PBE predicts that K4ZnAsP (R3m, no. 160) (uniaxially strained by -1.5% along [11-20]) (remark: doubtful) has a hole effective mass (harmonic mean over directions) of 2.256 m_0. rev-vdW-DF2 gives ordered In0.75Al0.25P (Pm, no. 6) (cell parameters taken from In3AlAs4) a hole effective mass (harmonic mean over directions) of 0.115 m_0.